First-principles data

r²SCAN on HSE06 geometries gives the point defect Ni_Ga in alpha-GaN (charge -1, spin 1, about C1 symmetry, nucleus: Ga with 4 N at 1.90 to 1.96 Å, 3.15 Å from the atom with the most spin) a quadrupole coupling eQVzz/h of ⁶⁹Ga of -11.6 MHz and a net spin on the atom (in its Voronoi cell) of 0.004 electrons.